compound & system & functional & remark & energy relative to the bulk rutile (P42/mnm) phase [meV per cation] & energy of the crystal that it was cut from relative to the bulk rutile (P42/mnm) phase [meV per cation] \\
\hline
free-standing brookite TiO2(111) slab with 4 cation layers & indexed on a 9.2 × 5.4 × 5.1 Å cell, bare & one-shot HSE06 on r²SCAN+rVV10 orbitals and geometries & not checked against measurements; these methods wrongly put other TiO2 phases below rutile & 207.2 & -42.7 \\